Computed values

| Crystal | Space group | Case | Functional | Result |
|---|---|---|---|---|
| La1 O4 Ta1 | P-4m2 | - | GGA-PBE | crystallographic density D_x 8.336 g cm⁻³; average distance from each atom to its closest neighbor 2.161 Å; unit-cell parameter a 3.633 Å; c lattice constant 5.792 Å; average distance from the La site to its 4 nearest neighbors 2.292 Å |
| Na2 Nb1 O6 Ta1 | Pmm2 | under 9 GPa pressure | r²SCAN | unit-cell parameter a 3.883 Å; unit cell dimension b 7.765 Å; c lattice constant 3.926 Å; crystallographic density D_x 5.833 g cm⁻³; average distance from each atom to its closest neighbor 2.042 Å; minimum first-shell distance around O 1.849 Å |